Simulation summary

Compound & Space group & Case & Method & Remark & Formation energy E$_f$ [eV] \\
\hline
Co3AuSb12 & R-3 & neutral Co vacancy, 32-atom cell, from the pure elements & HSE06 & doubtful: it includes the strain energy of another functional's geometry & 1.42 \\
FeCo2S4 & I41/amd & neutral Fe-on-Co antisite, 28-atom cell, from the pure elements & PBEsol & - & 0.19 \\
Ba4Ag3Cu & Pmm2 & neutral Ag-on-Cu antisite, 32-atom cell, from the pure elements & HSE06 & doubtful: it includes the strain energy of another functional's geometry & -0.46 \\
CdHg$_4$Te$_8$Zn$_3$ & Cmm2 & neutral Zn-on-Hg antisite (Zn$_\text{Hg}$) (site 1 of 3), vs. pure elements, 32 atoms/cell & PBEsol & - & -0.46 \\
InScZn & P6$_3$mc & neutral Sc vacancy defect (v$_\text{Sc}$), vs. pure elements, 36 atoms/cell & MACE-MPA-0 (machine-learned potential) & - & 1.91 \\
Zn8S4Se3Te & P3m1 & neutral Se vacancy (site 2 of 3), 48-atom cell, from the pure elements & HSE06 & - & 3.84 \\
Hf2TaS5Te & P3m1 & neutral Hf-on-Ta antisite, 36-atom cell, from the pure elements & r2SCAN+D3(BJ) & - & -2.06 \\
BiIn$_2$Sb & I$\bar{4}$2d & neutral Bi vacancy defect (v$_\text{Bi}$), vs. pure elements, 32 atoms/cell & TPSS & doubtful: it includes the strain energy of another functional's geometry & 1.62 \\
AgCd$_2$GaSe$_4$ & Cm & neutral Se vacancy defect (v$_\text{Se}$) (next to 1 Ag and 3 Cd), vs. pure elements, 32 atoms/cell & HSE06 & doubtful: it includes the strain energy of another functional's geometry & 2.13 \\
Ag$_5$MgZn$_2$ & I4/mcm & neutral Ag-on-Mg antisite (Ag$_\text{Mg}$), vs. pure elements, 32 atoms/cell & r2SCAN+SOC & doubtful: it includes the strain energy of another functional's geometry & 0.43 \\
As$_5$Ga$_6$InP$_2$ & Cm & neutral Ga vacancy defect (v$_\text{Ga}$) (site 6 of 6), vs. pure elements, 42 atoms/cell & mBEEF & doubtful: it includes the strain energy of another functional's geometry & 3.91 \\
Cu$_2$GeLaSi & I4mm & neutral Cu-on-La antisite (Cu$_\text{La}$), vs. pure elements, 25 atoms/cell & PET-MAD-S 1.6 (machine-learned potential) & - & 4.62 \\
Ga6Al2As7Sb & Pmm2 & neutral As vacancy (site 2 of 4), 32-atom cell, from the pure elements & PBEsol & - & 3.41 \\
Ca2YCu9 & C2/m & neutral Cu vacancy (site 2 of 3), 36-atom cell, from the pure elements & r2SCAN+SOC & doubtful: it includes the strain energy of another functional's geometry & 1.07 \\
Co$_8$NbTa$_2$Ti & Pmm2 & neutral Co vacancy defect (v$_\text{Co}$) (site 3 of 4), vs. pure elements, 24 atoms/cell & PBEsol & - & 2.22 \\
BrF$_2$GeTl & P$\bar{1}$ & neutral Br vacancy defect (v$_\text{Br}$), vs. pure elements, 30 atoms/cell & rVV10 & doubtful: this method may have relaxed the cell to another structure than the given one & 3.15 \\